Formula; Case; Method; Remark; Result
amorphous Al2O3 with 7.2 OH per nm²; reaction O-H* + CoCp(CO)2 → O-Co(CO)2* + CpH (CoCp(CO)2 = dicarbonyl(cyclopentadienyl)cobalt), 1.11 nm² cell, gas at 10 Pa; transition-state theory on HSE06-D3(BJ)//r2SCAN+rVV10; "r2SCAN+rVV10 missed its lab check on sticking probabilities; one patch of a glass that a learned potential made; the slab has a lower form"; "log10 of the reverse rate constant in s⁻¹ (250 °C) 7.8; log10 of the reaction probability per collision (250 °C) -11.6"
Si(100)-2×1:H, with a single H on every dimer atom; reaction Si-H* + Mo(PhEt)2 → Si-Mo(PhEt)(PhEt·H)* (Mo(PhEt)2 = bis(ethylbenzene)molybdenum), 1.18 nm² periodic slab, gas held at 10 Pa; transition-state theory on rev-vdW-DF2//r2SCAN+rVV10; "this method missed its lab check on sticking probabilities; a lower path may exist; a structure isn't fully relaxed; an electron probably moves on adsorption; crowded by its periodic images; the product can fall back, so it assumes a further step that takes 1 s; the saddle may be that of another motion"; "log10 of the net rate per site in s⁻¹, ignoring competing reactions (150 °C) -17.6; log10 of the net rate per site in s⁻¹, ignoring competing reactions (250 °C) -17.1; log10 of the net rate per site in s⁻¹, ignoring competing reactions (350 °C) -16.8; log10 of the net rate per site in s⁻¹, ignoring competing reactions (450 °C) -16.5"
intermediate in the aqueous cleavage of the Zn-O bond of Zn(OH)(H2O)2-OZn(OH)(H2O)2 (a cluster model of an oxide of In, Ga, Zn or Sn, such as IGZO or ITO) by HBr; "3 further explicit waters, etchant at 1 mol/L, its parts already together, a path on which the metal first binds the new group; at this point: with the bond whole and a new group other than water on the metal"; B3LYP-D4/C-PCM; -; "Zn-O distance (bond to the leaving group) 2.002 Å; Zn-Br distance (new bond) 2.405 Å; angle between the new bond and the bond to the leaving group 116 degrees"
magnesium oxide; interstitial P (P_i), +3 charge state, excluding phonon scattering by free carriers; r2SCAN + T-matrix and Boltzmann transport; "this method missed its lab check on dopants that give free carriers; the defect's scattering is probably a little low"; "lattice thermal conductivity at 300 K (1e17 defects/cm³) 53.7 W/(m K); lattice thermal conductivity at 300 K (1e18 defects/cm³) 53.2 W/(m K); lattice thermal conductivity at 300 K (1e19 defects/cm³) 48.8 W/(m K); lattice thermal conductivity at 300 K (1e20 defects/cm³) 30.4 W/(m K); lattice thermal conductivity at 300 K (1e21 defects/cm³) 11.8 W/(m K)"
(101) surface of α-cristobalite SiO2 with a single-silanol density of 4.9 nm⁻²; "surface O atom (bonded to Si, and to Hf of the adsorbate; 0.4 Å below the adsorbate-free surface's top heavy atom) beside the adsorbed product of the step Hf-O-H* + TiCl4 → Hf-O-TiCl3* + HCl (earlier: HfCl4 binds at O-H and loses Cl as HCl, then H2O replaces the grafted group's Cl with OH, releasing HCl (three times)), adsorbed at a surface density of 0.61 × 10¹⁴ per cm²"; r2SCAN on r2SCAN+rVV10 geometries; the product may have lower forms; "Bader charge of O (ground state) -1.43 e; Bader charge of O (with the core hole, counting its charge) -0.82 e"
amorphous multicomponent oxide with In, Ga and Zn cations in a mole ratio of 1:1:2; Zn atom (bonded to 5 O at 1.99 to 2.24 Å), sample 6, generated by quenching, no defect introduced; DFT-r2SCAN; "such values missed their lab check; a learned potential made the glass"; "quadrupole coupling C_Q of ⁶⁷Zn -18.8 MHz; field-gradient asymmetry η 0.38"
bare (0001)-oriented Ru; band of the scissor of CH2 bonded to C and S (one mode per cell) at the reacting site after the step EtSH → SEt* + H* (EtSH dissociates at a bond to H), 1.0 nm² per periodic cell; DFT-PBEsol; "not checked against measurements; the product may have lower forms"; infrared intensity (per cell, field normal to the surface) 0.6 km/mol
Si-for-C substitution in the near-interface region of SiO2 on polar-oriented 4H-SiC; site bound to 4 Si in 4H-SiC, 6.4 Å from interface 1, where its (0001) silicon face meets SiO2; DFT-HSE06; one site in one model; "net spin moment (charge state +1) 1 μB; length of the Si atom's shortest bond, to Si (charge state +1) 2.169 Å; intrinsic atomic orbital (IAO) charge of the Si atom (charge state +1) -0.12 e; largest Hirshfeld spin of one atom, on Si (charge state +1) 0.22 μB"